Computed values

Task: estimate the WC result for the point defect Sn$_{Si}$ (site 3 of 5) in Ge$_2$Si$_5$ [C2/m] (1-in-30 replacement).
Answer: theoretical largest eigenvalue gap in the neighborhood of the Fermi level 0.427 eV and theoretical occupied-unoccupied gap 0.427 eV

Task: estimate the M06-HF result for the point defect Se$_{Te}$ in stannite Cu$_2$CdSnTe$_4$ (1-in-16 replacement) (remark: doubtful).
Answer: theoretical largest eigenvalue gap in the neighborhood of the Fermi level 5.491 eV